4H-SiC in P63mc, O on C's site next to S on C's site, in its lowest form at each charge by r2SCAN (remark: not checked against measurements) -> relaxation volume (charge +2, Fermi level at the valence band top) 10.9 Å³, relaxation volume (charge +2, Fermi level at the conduction band bottom) 11.7 Å³, slope of the formation energy with tensile biaxial strain in the (001) plane (charge +2, Fermi level at the valence band top) -343 meV/%, slope of the formation energy with tensile strain under uniaxial stress along [100] (charge +2, Fermi level at the valence band top, minimum over orientations) -268 meV/%, slope of the formation energy with tensile strain under uniaxial stress along [100] (charge +2, Fermi level at the valence band top, maximum over orientations) -46 meV/%
HfSiO4 in I41/amd, P on Si's site next to Ti on Hf's site, in its lowest form at each charge by HSE06 (remark: not checked against measurements) -> relaxation volume (charge 0) -3.6 Å³
monoclinic ZrO2 in #14, nearest-neighbor Si_Zr–Ta_Zr pair, most stable geometry for each charge state by DD-r2SCAN (remark: not checked against measurements) -> relaxation volume (charge +1, Fermi level at the valence band top) -5.4 Å³, relaxation volume (charge +1, Fermi level at the conduction band bottom) -5.1 Å³, slope of the formation energy with tensile biaxial strain in the (001) plane (charge +1, Fermi level at the valence band top) 173 meV/%, slope of the formation energy with tensile strain under uniaxial stress along [100] (charge +1, Fermi level at the valence band top) 24 meV/%
cubic diamond (C), nearest-neighbor Be_C–S_C pair, most stable geometry for each charge state by HSE06 -> relaxation volume (charge 0) 10.1 Å³, slope of the formation energy with tensile biaxial strain in the (001) plane (charge 0) -521 meV/%, slope of the formation energy with tensile strain under uniaxial stress along [110] (charge 0, minimum over orientations) -287 meV/%, slope of the formation energy with tensile strain under uniaxial stress along [110] (charge 0, maximum over orientations) -229 meV/%